Computed values

| formula | space group | theory | remark | mixing energy relative to GaAlAs2 and GaAlP2 in the Cm structure [meV atom⁻¹] |
|---|---|---|---|---|
| Ga3Al3AsP5 | Cm | HSE06 | doubtful: it includes the strain energy of another functional's geometry | 0.649 |
| GaAlAsP | Cm | revPBE+D3(BJ) | doubtful: it includes the strain energy of another functional's geometry | 1.347 |